Computed values

At the DFT (r2SCAN) level, trigonal Sc3AgGa2 intermetallic in No. 164 shows an energy of formation of -0.5 eV/atom.
According to DFT (r2SCAN), hexagonal yttrium copper gallium germanide Y2CuGaGe2 in No. 187 has an energy of formation of -0.7 eV/atom.
At the DFT (r2SCAN) level, tetragonal Hf3Os intermetallic in No. 121 shows an energy of formation of -0.3 eV/atom.
At the DFT (r2SCAN) level, tetragonal zirconium copper germanide Zr4CuGe in No. 97 shows an energy of formation of -0.4 eV/atom.
According to revTPSS, cubic MoZn3 intermetallic in No. 221 has an energy of formation of -0.1 eV/atom.
At the hybrid DFT (HSE06) level, tetragonal calcium bismuth hydride Ca2BiH in No. 129 shows an energy of formation of -0.9 eV/atom.
According to hybrid DFT (HSE06), delafossite AgScO2 in No. 166 has an energy of formation of -2.4 eV/atom.
At the DFT-PBEsol level, cubic ruthenium silicide Ru3Si7 in No. 229 shows an energy of formation of -0.4 eV/atom.
According to DFT (r2SCAN), AgMg2GaS4 in I-42m has an energy of formation of -1.1 eV/atom.
At the r2SCAN+rVV10 level, orthorhombic PrPS in No. 62 shows an energy of formation of -1.8 eV/atom.
According to DFT (r2SCAN), tetragonal zirconium manganese antimonide Zr5MnSb2 in No. 140 has an energy of formation of -0.6 eV/atom.
According to DFT (r2SCAN), orthorhombic Ag2CdGeO4 in No. 31 has an energy of formation of -1.0 eV/atom.